cubic boron nitride (BN) (space group F-43m), carbon substituting for nitrogen adjacent to carbon substituting for nitrogen, charge state +1, total spin 1/2, approximate point group C2v by r²SCAN on HSE06 geometries → N↑ − N↓ summed over all B atoms 0.09 electrons, N↑ − N↓ summed over all C atoms 0.26 electrons, N↑ − N↓ summed over all N atoms 0.66 electrons